First-principles data

a-SiOₓ (x = 1.75, Si40O70 model), reaction Si-Si + HCl → Si-Cl + H-Si of one molecule with one Si-Si bond, at one 2.29 Å bond picked as typical, with the attacked Si bonded to 3 O and 1 Si, and the leaving Si to 3 O and 1 Si at angles of 108°, 109° and 111° to the bond by rev-vdW-DF2 on r²SCAN+rVV10 geometries (remark: the same calculation in r2SCAN+rVV10 missed its lab check on reaction energies; the glass is a bond-switching model) → ΔE_rxn (vs. free molecule + empty glass, negative = favourable) 0.66 eV
amorphous SiOCN with 11% H (modelled as Si40O40N18C10H14), reaction Si-O + HBr → Si-Br + H-O of one molecule with one Si-O bond, at one 1.67 Å bond picked for a low product, with the attacked Si bonded to 3 O and 1 C, and the leaving O to 2 Si at an angle of 153° to the bond by PBE0-D3(BJ) on r²SCAN+rVV10 geometries (remark: the same calculation in r2SCAN+rVV10 missed its lab check on reaction energies; the glass is a bond-switching model) → ΔE_rxn (vs. free molecule + empty glass, negative = favourable) -0.59 eV
the reaction HCOOH* → HCO* + OH* on Rh(111) precovered with 1.9 (Cp) per nm², 1.57 nm² cell by rev-vdW-DF2 (remark: not checked against measurements; an adsorbed state may be short-lived) → ΔE of reaction with adsorbates at infinite separation -0.17 eV
otherwise H-covered Si(110), reaction Ge2H5* + H* → GeH2* + GeH4(g) (elimination from an adsorbed fragment; the group's GeH3 leaves with the other site's H, and its Ge atom bonds to that site) at two bonded surface atoms (Si-Ge2H5 and Si-H), 1.25 nm² cell by HSE06-D3(BJ)//r²SCAN+rVV10 with a ωB97M-V cluster correction (remark: not checked against measurements) → reaction energy to the separated products 2.00 eV, reaction energy with the products still adsorbed 1.79 eV, energy change on desorption of the product molecule (adsorbed → gas) 0.21 eV
low-cristobalite SiO2(101) with 4.9 single silanol groups per square nanometre, reaction O-Hf(NEt2)3* + H → O-Hf(NEt2)2* + HNEt2 (ligand's removal by a hydrogen atom; following O-H* + Hf(NEt2)4 → O-Hf(NEt2)3* + HNEt2; the grafted Hf is bonded to one O and one OH of the surface), 1.63 nm² cell by HSE06-D3(BJ)//r²SCAN+rVV10 (remark: not checked against measurements) → reaction energy ΔE, separated reactants → separated products 0.02 eV, ΔE_rxn from the separated reactants to the adsorbed products, prior to desorption -0.58 eV, energy needed to release the adsorbed product into the gas phase 0.59 eV
AlH2* + CuI* → AlH2I* + Cu* over Al/Cu-terminated η2-CuAl(001), axes labelled so that b < c < a by optB88-vdW//rev-vdW-DF2 (remark: this method puts whole depositions too far uphill) → ΔE of reaction with adsorbates at infinite separation 0.37 eV
H-terminated InN(0001) apart from the reaction site, reaction C2H5* → H* + C2H4(g) (β-hydride elimination; the group's β H atom goes to the In atom that bore the alkyl) at two neighbouring top atoms (In-C2H5 and In-H), H on three top atoms in four, 1.30 nm² cell by rev-vdW-DF2//r²SCAN+rVV10 (remark: not checked against measurements) → ΔE_rxn (separated products) 1.39 eV, ΔE_rxn (adsorbed products, before desorption) 0.69 eV, energy needed to release the adsorbed product into the gas phase 0.70 eV
CHC(O)CO* fragmentation step giving CHCO* + CO* on an Ir(100) slab by RPBE//rev-vdW-DF2 (remark: not checked against measurements) → ΔE of reaction with adsorbates at infinite separation -1.63 eV
bare InAs(110), etch step *AsH2 + *AsH → *As + AsH3(g) (AsH3 forming from AsH2 and a neighbouring AsH; once the site has reacted with 3 HBr), 1.57 nm² cell by rev-vdW-DF2//r²SCAN+rVV10 (remark: not checked against measurements; the initial surface may have a lower form) → reaction energy including product desorption 0.44 eV, surface reaction energy before product desorption 0.67 eV
CH3CH(CH2)NCHCH* dissociation to CH3C(CH2)NCHCH* and H* on NiSi(010) with mixed Ni/Si termination (indexed with b < a < c) by rev-vdW-DF2 (remark: not checked against measurements) → ΔE of reaction with adsorbates at infinite separation 0.22 eV
the reaction Si2H6* → 2 SiH3* on Si-terminated tetragonal MoSi2(112) precovered with 16.9 F per nm², 1.24 nm² cell by rev-vdW-DF2 (remark: not checked against measurements; the surface itself rearranges; the layer rearranges into a higher form than its reference, and a lower one may exist; the layer has a lower arrangement that the search missed; may include a further rebuilding of the surface) → ΔE of reaction with adsorbates at infinite separation 1.05 eV
SiH3CH3* fragmentation step giving CH3* + SiH3* on an W(110) slab by RPBE//rev-vdW-DF2 (remark: not checked against measurements) → ΔE of reaction with adsorbates at infinite separation 0.28 eV